monoclinic Li2GeAt4 in No. 12 was studied in r²SCAN+rVV10, where its distance to the next valence band equals 0.26 eV.